DFT results

Crystal & Space group & Theory & Result \\
\hline
KYPdCl6 & P312 & r2SCAN+rVV10 & distance to the next valence band of its spin 0.00 eV \\
Sc$_{3}$SiSe$_{2}$ & Immm & r2SCAN meta-GGA & energy of formation -1.5 eV/atom \\